transition-state theory on HSE06-D3(BJ)//r2SCAN+rVV10 (no better than guessing on published processes) gives the initial uptake of SnCl4 with no inhibitor on H-passivated Ge(100)-2×1 surface (one H per dimer atom) relative to amorphous SiO2 with 4.1 OH groups per nm² (precursor at 10 Pa) (remark: r2SCAN+rVV10 missed its lab check on sticking probabilities; first steps on ideal surfaces, not a film's selectivity; one patch of a glass that a learned potential made; the slab has a lower form; this approach missed its lab check on selectivity; uptake on H-terminated Ge is rough; uptake on SiO2 may be too low) a log10 uptake selectivity (rate on H-terminated Ge over rate on SiO2) at 550 °C of -2.1.